Calculated properties

In replacing one P atom in isolated phosphorene; dielectric-dependent range-separated hybrid r2SCAN; thermodynamically stable charge state with the Fermi level at mid-gap: 0.00 e; largest stable q (signed): 0.00 e; lowest accessible stable charge state q: -1 e
P on Se's site beside P on Se's site in the same plane in free-standing monolayer 2H-WSe2; HSE06; thermodynamically stable charge state with the Fermi level at mid-gap: -1 e; largest stable q (signed): 0.00 e; lowest accessible stable charge state q: -2 e
OH on S's site in free-standing monolayer SnS (puckered); HSE06; thermodynamically stable charge state with the Fermi level at mid-gap: 1 e; largest stable q (signed): 1 e; lowest accessible stable charge state q: -1 e